Simulation summary

crystal  system  functional  remark  result
bare, unpassivated (110) RuAl  Cl atom (bonded to Al and 2 Ru of the surface) of reacted AlMeCl2 (split into CH3AlCl (on Ru) and Cl (on Al and Ru)), adsorbate coverage of 1.00 per nm²  r²SCAN on r²SCAN+rVV10 geometries  other products may be lower  Bader charge of Cl (ground state) -0.65 e; Bader charge of Cl (with the core hole, counting its charge) -0.12 e; adsorbate's gain of Bader electrons with the core hole (which overstates the charge transfer) 0.53
amorphous In-Ga oxide (In:Ga = 1:2)  O atom (bonded to 3 Ga; 3.26 Å from the defect) at interstitial H (charge -1; as H on metal; nearest metals In at 1.9 Å, In at 1.9 Å, Ga at 2.7 Å, Ga at 2.8 Å and Ga at 3.3 Å)  LAK on r²SCAN geometries  such values missed their lab check; a learned potential made the glass; usually not the lowest form at this charge  quadrupole coupling C_Q of ¹⁷O 6.42 MHz
NiSi(010) (clean surface, Pnma indexing, b = shortest axis)  N atom (bonded to 2 H and N, and to Si of the surface) of intact adsorbed N2H4, adsorbate coverage of 0.89 per nm²  PBEsol ΔSCF on r²SCAN+rVV10 geometries  not checked against measurements; the thin slab distorts; the surface is metastable, as it has a lower form; at best metastable, as a reacted form is lower  core-level N 1s binding-energy shift (relative to N bonded to 2 H and N in gaseous N2H4, after adding the adsorbate-free surface's work function) 0.19 eV
Nb_Hf defect in a free-standing 1T-HfSe2 monolayer  -  r²SCAN+rVV10  such values missed their lab check  transition level above valence band (+1/0) 0.26 eV; transition level below conduction band (+1/0) 0.70 eV; transition level relative to the vacuum level (+1/0) -5.64 eV; transition level above valence band (0/-1) 0.73 eV; transition level below conduction band (0/-1) 0.23 eV; transition level relative to the vacuum level (0/-1) -5.17 eV